1. near-interface V_O, amorphous Al$_{2}$O$_{3}$ on 1L MoS$_{2}$, 1.5 Å into the amorphous Al2O3 from interface 1, total charge +1, reaction: H in the O vacancy → the vacancy + H on a nearby anion: HSE06+D3(BJ) (remark: one path at one site in one model; may include a change elsewhere in the stack; not checked against measurements) forward barrier 2.71 eV, reverse barrier 1.43 eV, reaction energy (final less initial state) 1.27 eV
2. near-interface Ga dangling bond with three N back-bonds at Al$_{2}$O$_{3}$/Al$_{0.25}$Ga$_{0.75}$N(0001), 0.9 Å into the Al0.25Ga0.75N from interface 1, the Ga face, (0001), of Al0.25Ga0.75N against Al2O3, total charge 0, reaction: Ga-H + H2O → Ga-OH + H2: RPBE (remark: one path at one site in one model; not checked against measurements) forward barrier 0.92 eV
3. regular O atom near the a-HfO$_{2}$/a-InGaZn$_{4}$O$_{7}$ interface, 0.9 Å into the amorphous InGaZn4O7 from interface 2, total charge +1, reaction: O-H → H on another O, sought towards the channel's middle: hybrid DFT (HSE06) (remark: one path at one site in one model; not checked against measurements) forward barrier 0.15 eV, reverse barrier 0.37 eV, reaction energy (final less initial state) -0.23 eV
4. threefold-coordinated Si atom (C_3≡Si•) near the interface of SiO$_{2}$ on polar 4H-SiC faces, 0.8 Å into the 4H-SiC from interface 1, the Si face, (0001), of 4H-SiC against SiO2, total charge 0, reaction: Si-H + HCl → Si-Cl + H2: RPBE (remark: one path at one site in one model; not checked against measurements) forward barrier 1.29 eV, reverse barrier 1.11 eV, reaction energy (final less initial state) 0.19 eV
5. three-coordinated Si defect (2 × Si, 1 × O neighbors) near the interface of Si(001) with a SiO$_{2}$/HfO$_{2}$ stack, SiO$_{2}$ next to the Si, 0.5 Å into the Si from interface 4, the lower (001) face of Si against SiO2, total charge 0, reaction: Si-H + H′2 → Si-H′ + HH′: DFT (r2SCAN) (remark: one path at one site in one model; the reactants have a lower arrangement; the same calculation in HSE06 missed its lab check) forward barrier 1.61 eV, reaction energy (final less initial state) -0.69 eV
6. near-interface oxygen vacancy in a-Al$_{2}$O$_{3}$/a-In$_{3}$GaZn$_{2}$O$_{8}$, 2.4 Å into the amorphous In3GaZn2O8 from interface 2, total charge +1, reaction: H in the O vacancy → the vacancy + H on a nearby anion: DFT (r2SCAN) (remark: one path at one site in one model; may include a change elsewhere in the stack; an end point may not be fully relaxed; not checked against measurements) forward barrier 0.91 eV, reverse barrier 1.05 eV, reaction energy (final less initial state) -0.15 eV
7. regular gallium-oxygen bond near the interface of amorphous HfO$_{2}$ on amorphous InGaZnO$_{4}$, 1.4 Å into the amorphous InGaZnO4 from interface 2, total charge 0, reaction: among the atoms of Ga-O + H2, a step that breaks Ga-O and H-H and forms Ga-O, In-H, Zn-O and O-H: HISS (remark: one path at one site in one model; a more direct path may be much lower; not checked against measurements) forward barrier 1.03 eV, reverse barrier 1.21 eV
8. near-interface oxygen vacancy in a-HfO$_{2}$/a-In$_{3}$GaZn$_{2}$O$_{8}$, 2.9 Å into the amorphous In3GaZn2O8 from interface 1, total charge +1, reaction: H in the O vacancy → the vacancy + H on a nearby anion: hybrid DFT (HSE06) (remark: one path at one site in one model; not checked against measurements) forward barrier 1.19 eV
9. threefold-coordinated Ga with a dangling bond, bonded to two As and one O, near the interface of Al$_{2}$O$_{3}$ on the cation-terminated In$_{0.5}$Ga$_{0.5}$As(001) surface, 0.5 Å into the In0.5Ga0.5As from interface 1, the upper cation-terminated (001) face of In0.5Ga0.5As against Al2O3, total charge -1, reaction: Ga-H + H in a bond of the channel → bare Ga + H2: hybrid DFT (HSE06) (remark: one path at one site in one model; the bonds that change differ from those named; not checked against measurements) forward barrier 0.50 eV, reverse barrier 0.32 eV, reaction energy (final less initial state) 0.18 eV
10. Ge DB with Ge_2O backbonding near the Al$_{2}$O$_{3}$/Ge(001) interface, 0.3 Å into the Ge from interface 2, the lower (001) face of Ge against Al2O3, total charge 0, reaction: Ge• + HF → Ge-F + H: r2SCAN+rVV10 (remark: one path at one site in one model; the released atom ends up bonded, not free; the start was held apart, and is no minimum; a doubtful saddle; no saddle lies above both ends; not checked against measurements) forward barrier 0.00 eV
11. N(Si)2(Ga) dangling-bond defect near the interfaces of Si$_{3}$N$_{4}$ with the polar faces of GaN, 1.1 Å into the amorphous Si3N4 from interface 1, the Ga face, (0001), of GaN against Si3N4, total charge 0, reaction: N-H + H′2 → N-H′ + HH′: r2SCAN+rVV10 (remark: one path at one site in one model; not checked against measurements) forward barrier 2.96 eV, reverse barrier 2.96 eV, reaction energy (final less initial state) 0.00 eV
12. regular Si-Si bond site in the near-interface region of Si(001) with a nitrided SiO$_{2}$ dielectric, 1.2 Å into the Si from interface 1, total charge 0, reaction: Si-Si + H2 → Si-H + H-Si: HISS (remark: one path at one site in one model; not checked against measurements) forward barrier 2.38 eV, reverse barrier 1.47 eV, reaction energy (final less initial state) 0.91 eV
13. threefold-coordinated Si atom with one dangling bond and three N neighbours, near the interface between Si$_{3}$N$_{4}$ and the polar faces of Al$_{0.25}$Ga$_{0.75}$N, 5.1 Å into the amorphous Si3N4 from interface 2, the N face, (000-1), of Al0.25Ga0.75N against Si3N4, total charge 0, reaction: Si• + H2 → Si-H + H: DFT (r2SCAN) (remark: one path at one site in one model; not checked against measurements) forward barrier 0.40 eV, reverse barrier 0.12 eV, reaction energy (final less initial state) 0.29 eV
14. near-interface oxygen vacancy in a-La$_{2}$O$_{3}$/a-SiO$_{2}$, 1.8 Å into the amorphous La2O3 from interface 1, total charge 0, reaction: the O vacancy + H2 → 2 H on its cations: r2SCAN+rVV10 (remark: one path at one site in one model; a lower spin state wasn't relaxed; not checked against measurements) forward barrier 0.19 eV
15. near-interface oxygen vacancy in a-HfO$_{2}$/a-InGa$_{3}$Zn$_{2}$O$_{8}$, 6.3 Å into the amorphous InGa3Zn2O8 from interface 1, total charge 0, reaction: the O vacancy + H2 → 2 H on its cations: DFT (r2SCAN) (remark: one path at one site in one model; an end point may not be fully relaxed; not checked against measurements) forward barrier 0.59 eV, reverse barrier 1.14 eV, reaction energy (final less initial state) -0.55 eV
16. near-interface oxygen vacancy in a-Al$_{2}$O$_{3}$/a-InGa$_{3}$Zn$_{2}$O$_{8}$, 6.7 Å into the amorphous InGa3Zn2O8 from interface 2, total charge 0, reaction: the O vacancy + H2 → 2 H on its cations: hybrid DFT (HSE06) (remark: one path at one site in one model; not checked against measurements) forward barrier 1.22 eV, reverse barrier 0.88 eV, reaction energy (final less initial state) 0.34 eV
17. regular O atom near the a-Al$_{2}$O$_{3}$/a-InGaZn$_{4}$O$_{7}$ interface, 2.1 Å into the amorphous Al2O3 from interface 2, total charge +1, reaction: O-H → H on another O, sought towards the channel's middle: HISS (remark: one path at one site in one model; not checked against measurements) forward barrier 0.23 eV
18. two-Si-backed N dangling-bond trap near the Si$_{3}$N$_{4}$-on-Si(001) interface, 0.0 Å into the Si from interface 2, total charge +1, reaction: among the atoms of N-H + H in a bond of the channel, a step that breaks Si-H and Si-H and forms Si-Si and N-H: DFT (r2SCAN) (remark: one path at one site in one model; a more direct path may be much lower; the reactants have a lower arrangement; the same calculation in HSE06 missed its lab check) forward barrier 0.49 eV
19. a Si dangling bond (backed by two N and one O) near the interface of Si2N2O on Si(001), 3.5 Å into the amorphous Si2N2O from interface 1, total charge 0, reaction: Si• + HF → Si-F + H: hybrid DFT (HSE06) (remark: one path at one site in one model; the released atom ends up bonded, not free; an end point may not be fully relaxed; not checked against measurements) forward barrier 0.98 eV, reverse barrier 1.52 eV, reaction energy (final less initial state) -0.54 eV
20. unsaturated bond on a Si atom bonded to three O atoms, close to the interface of SiO$_{2}$ on Si$_{0.75}$Ge$_{0.25}$(001) strained to match Si, 3.6 Å into the amorphous SiO2 from interface 2, total charge 0, reaction: Si• + HF → Si-F + H: LC-ωPBE (remark: one path at one site in one model; the released atom ends up bonded, not free; not checked against measurements) forward barrier 1.08 eV
21. near-interface oxygen vacancy in a-SiO$_{2}$/a-InGaZnO$_{4}$, 0.1 Å into the amorphous SiO2 from interface 2, total charge +2, reaction: H in the O vacancy + H on a nearby anion → the vacancy + H2: HISS (remark: one path at one site in one model; a doubtful saddle; no saddle lies above both ends; not checked against measurements) forward barrier 2.10 eV
22. near-interface oxygen vacancy in a-Al$_{2}$O$_{3}$/a-InGaZnO$_{4}$, 6.4 Å into the amorphous InGaZnO4 from interface 1, total charge 0, reaction: the O vacancy + H2 → 2 H on its cations: RPBE (remark: one path at one site in one model; an end point may not be fully relaxed; more than one step, with one saddle converged; not checked against measurements) forward barrier 1.50 eV
23. a regular O atom near the interface of amorphous Al2O3 on ZnO(11-20), 3.1 Å into the amorphous Al2O3 from interface 1, total charge +1, reaction: O-H → H on another O, sought towards the channel's middle: DFT (r2SCAN) (remark: one path at one site in one model; not checked against measurements) forward barrier 1.11 eV, reverse barrier 0.74 eV, reaction energy (final less initial state) 0.37 eV
24. dangling-bond center Ga2Al≡As• near the interface between Al$_{2}$O$_{3}$ and an As-terminated GaAs(001) substrate, 1.0 Å into the GaAs from interface 2, the lower As-terminated (001) face of GaAs against Al2O3, total charge 0, reaction: As-H → bare As + H in a nearby bond: hybrid DFT (HSE06) (remark: one path at one site in one model; the bonds that change differ from those named; not checked against measurements) forward barrier 1.69 eV